Simulation summary

GGA-PBEsol predicts that RhInO4 in P21/c has a DOS near EF (about ±0.4 eV) of 0.646 states/eV per atom.